* Hf3Zn2(110) (P4/mmm, tetragonal), thickness t = 6.8 Å: r2SCAN meta-GGA mean distance to the nearest neighbour 2.820 Å, distance between the film's outermost nuclei 4.859 Å, shortest distance between two atoms 2.710 Å
* ZrSnO4(100) (I-4m2, tetragonal), thickness t = 7.9 Å: HSE06 hybrid DFT mean distance to the nearest neighbour 1.989 Å, distance between the film's outermost nuclei 6.386 Å, shortest distance between two atoms 1.917 Å
* Au5Al(10-10) (P-62m, hexagonal), thickness t = 17.2 Å: DFT (PBEsol) mean distance to the nearest neighbour 2.760 Å, distance between the film's outermost nuclei 15.60 Å, shortest distance between two atoms 2.645 Å
* YFeIrSi2(100) (I-4m2, tetragonal), thickness t = 6.0 Å: r2SCAN meta-GGA mean distance to the nearest neighbour 2.454 Å, distance between the film's outermost nuclei 4.440 Å, shortest distance between two atoms 2.295 Å
* delafossite RhPdO2(10-10), thickness t = 4.4 Å: r2SCAN meta-GGA mean distance to the nearest neighbour 1.948 Å, distance between the film's outermost nuclei 4.091 Å, shortest distance between two atoms 1.853 Å
* AuAg3(001) (Cmcm, orthorhombic), thickness t = 7.1 Å: r2SCAN meta-GGA mean distance to the nearest neighbour 2.887 Å, distance between the film's outermost nuclei 4.851 Å, shortest distance between two atoms 2.872 Å
* ordered Mg0.8Zn0.2In(101) (P4/mmm, tetragonal), thickness t = 12.6 Å: DFT (PBEsol) mean distance to the nearest neighbour 3.002 Å, distance between the film's outermost nuclei 12.05 Å, shortest distance between two atoms 2.632 Å
* Y3IrAg2(10-10) (P-3m1, trigonal), thickness t = 4.3 Å: r2SCAN meta-GGA mean distance to the nearest neighbour 2.951 Å, distance between the film's outermost nuclei 2.861 Å, shortest distance between two atoms 2.919 Å
* BaZnO2(100) (Pnma, orthorhombic), thickness t = 14.9 Å: HSE06 hybrid DFT mean distance to the nearest neighbour 2.073 Å, distance between the film's outermost nuclei 13.88 Å, shortest distance between two atoms 1.804 Å
* SrAuAg (P-6m2), (11-20) surface, 7.1 Å film: r2SCAN meta-GGA mean distance to the nearest neighbour 2.898 Å, distance between the film's outermost nuclei 4.845 Å, shortest distance between two atoms 2.709 Å
* V8Cr(101) (I4/mmm, tetragonal), thickness t = 5.6 Å: r2SCAN meta-GGA mean distance to the nearest neighbour 2.390 Å, distance between the film's outermost nuclei 4.416 Å, shortest distance between two atoms 2.302 Å
* Mg3HfAu4(110) (P4/mmm, tetragonal), thickness t = 4.6 Å: r2SCAN meta-GGA mean distance to the nearest neighbour 2.776 Å, distance between the film's outermost nuclei 2.718 Å, shortest distance between two atoms 2.756 Å
* Mg2Ga(10-10) (P-62m, hexagonal), thickness t = 13.4 Å: r2SCAN meta-GGA mean distance to the nearest neighbour 2.805 Å, distance between the film's outermost nuclei 11.73 Å, shortest distance between two atoms 2.753 Å
* SrSn4 (Cmcm), (110) surface, 4.6 Å film: r2SCAN meta-GGA mean distance to the nearest neighbour 3.113 Å, distance between the film's outermost nuclei 3.295 Å, shortest distance between two atoms 2.899 Å
* Nb5Pd4As4 (I4/m), (110) surface, 14.8 Å film: r2SCAN meta-GGA mean distance to the nearest neighbour 2.511 Å, distance between the film's outermost nuclei 14.26 Å, shortest distance between two atoms 2.374 Å
* RbBaHgBi(110) (F-43m, cubic), thickness t = 8.9 Å: HSE06 hybrid DFT mean distance to the nearest neighbour 3.575 Å, distance between the film's outermost nuclei 7.079 Å, shortest distance between two atoms 3.486 Å
* GdTaO4 (P2/c), (010) surface, 10.9 Å film: DFT (PBEsol) mean distance to the nearest neighbour 1.961 Å, distance between the film's outermost nuclei 10.04 Å, shortest distance between two atoms 1.838 Å
* NiCu2Sn4 (C2/m), (001) surface, 10.3 Å film: r2SCAN meta-GGA mean distance to the nearest neighbour 2.600 Å, distance between the film's outermost nuclei 8.432 Å, shortest distance between two atoms 2.537 Å
* AgTeI(010) (C2/m, monoclinic), thickness t = 10.5 Å: r2SCAN meta-GGA mean distance to the nearest neighbour 2.738 Å, distance between the film's outermost nuclei 9.217 Å, shortest distance between two atoms 2.662 Å
* RuRh4 (I4/m), (001) surface, 7.5 Å film: r2SCAN meta-GGA mean distance to the nearest neighbour 2.585 Å, distance between the film's outermost nuclei 5.574 Å, shortest distance between two atoms 2.578 Å
* Ga4N2PAs(010) (Cm, monoclinic), thickness t = 3.5 Å: r2SCAN meta-GGA mean distance to the nearest neighbour 1.959 Å, distance between the film's outermost nuclei 3.019 Å, shortest distance between two atoms 1.832 Å
* WO2(110) (Fm-3m, cubic), thickness t = 8.6 Å: r2SCAN meta-GGA mean distance to the nearest neighbour 2.060 Å, distance between the film's outermost nuclei 7.111 Å, shortest distance between two atoms 2.017 Å
* Dy2CuGa(110) (P4/mmm, tetragonal), thickness t = 4.9 Å: DFT (PBEsol) (remark: not the ground state) mean distance to the nearest neighbour 2.787 Å, distance between the film's outermost nuclei 2.699 Å, shortest distance between two atoms 2.731 Å
* La3RuTe(010) (C2/m, monoclinic), thickness t = 4.3 Å: r2SCAN meta-GGA mean distance to the nearest neighbour 2.701 Å, distance between the film's outermost nuclei 3.332 Å, shortest distance between two atoms 2.386 Å